DFT results

r2SCAN+rVV10 gives the cubic Cd₆InSb₄I₃(110) surface (Fm3̄m) (remark: perhaps lowered by a distortion) a surface energy of 0.23 J/m2.
r2SCAN+rVV10 predicts that monoclinic ScHf₃S₆ (C2/m) has a shear modulus of 54 GPa and a Young's modulus of 132 GPa.